formula & symmetry & theory & result \\
\hline
RbIr(PO4)2 & R-3 & DFT-r2SCAN & O 2p electron count per atom (filled states) 5.0; centroid of the occupied O 2p PDOS (EF = 0) -3.87 eV \\
ytterbium(II) bromide & Pbca & r2SCAN+rVV10 & shortest Yb–Br bond length 2.89 angstrom \\
PuCoGa & P-62m & DFT-r2SCAN & Pu 6d electron count per atom (filled states) 2.7; centroid of the occupied Pu 6d PDOS (EF = 0) -2.77 eV; Pu 5f electron count per atom (filled states) 5.3; centroid of the occupied Pu 5f PDOS (EF = 0) -1.38 eV; Co 3d electron count per atom (filled states) 7.8; centroid of the occupied Co 3d PDOS (EF = 0) -1.96 eV \\
Ce3PuN6 (cerium plutonium nitride) & P-1 & DFT-r2SCAN & shortest Pu–N bond length 2.02 angstrom; shortest Ce–N bond length 2.30 angstrom \\